DFT results

Calculations on Co2Rh4Ni5 in P-1 with PBEsol yield a cell volume per atom of 11.7 A^3/atom.